First-principles data

r2SCAN+rVV10 run on Si(111) covered by 1 ML H (one per top Si atom), etch step (*Si)GeH(OH)2 → *SiH + Ge(OH)2(g) (Ge(OH)2 leaving), 1.15 nm² cell finished: bond length of the newly formed Si–H bond in the product state = 1.50 Å